Crystal, Space group, Functional, Result
K2CdO2, Pbcn, r2SCAN meta-GGA, crystal density 3.88 g cm⁻³; energy above the convex hull of competing phases -22 meV atom⁻¹; cohesive energy E_c 2.99 eV/atom
Ti2Nb4HgSn, Pmmm, r2SCAN meta-GGA, crystal density 8.96 g cm⁻³; cohesive energy E_c 4.96 eV/atom; D(E_F) 1.13 per eV per atom